DFT results

According to WC, MoVTaTiSi₈ (Pmm2) (remark: doubtful: it includes the strain energy of another functional's geometry) has a mixing enthalpy with respect to Pmm2 TiTa₂MoSi₈ and Pmm2 TiV₂MoSi₈ of 2.100 meV per atom.